Calculated properties

solid La(hmds)(C5Me5)2, molecular crystal, space group P-3, 6 formula units per primitive cell by r2SCAN+rVV10//rev-vdW-DF2 (remark: the same calculation in rev-vdW-DF2 missed its lab check on differences between like compounds) => static sublimation energy (no vibrations) 153.1 kJ/mol, sublimation enthalpy at 298 K (estimated as the static energy minus 2RT) 148.2 kJ/mol
wurtzite GaN [P6_3mc], F–Mn complex (F_i–Mn_Ga), charge +2, spin 1/2, about Cs symmetry, nucleus: Ga with 4 N at 1.93 to 1.99 Å, 3.19 Å from the atom with the most spin, mean of 2 alike by PBEsol on HSE06 geometries (remark: may be spin-contaminated) => net spin on the atom (in its Voronoi cell) 0.009 electrons
amorphous multicomponent oxide with In, Ga and Zn cations in a mole ratio of 1:2:1, O atom (bonded to 1 Ga and 2 Zn; 2.92 Å from the defect) at interstitial H (charge +1; as a hydroxyl; nearest metals Ga at 2.4 Å, Ga at 2.8 Å, Ga at 2.8 Å, Zn at 2.8 Å and Ga at 2.9 Å) by HSE06 on r2SCAN geometries (remark: such values missed their lab check; a learned potential made the glass; includes a lasting rearrangement of the glass) => quadrupole coupling C_Q of ¹⁷O 5.20 MHz
a-SiO2 (4.1 OH/nm²), band of the O-C stretch of CH3 bonded to O (mixed with the Si-O stretch of O bonded to C and Si; 3 modes per cell) at the reacting site after the step O-H* + Si(nPr)(OMe)3 → O-Si(OMe)3* + C3H8, 1.5 nm² cell by rev-vdW-DF2 (remark: one small patch, and a learned potential made the glass; the product may have lower forms) => mean length of the stretching bonds 1.442 Å